Simulation summary

Crystal; Symmetry; Case; Theory; Remark; CO₂ dissociation barrier starting from the gas-phase molecule at the r2SCAN level [eV]; Dissociation barrier of adsorbed CO₂ (r2SCAN) [eV]; Energy of the CO₂ dissociation transition state with the r2SCAN functional [eV]
PtS (platinum(II) sulfide); P4₂/m, no. 84; (121) surface plane; r2SCAN; on (121), C next to Pt, O to S; 1.133; 1.54; 1.13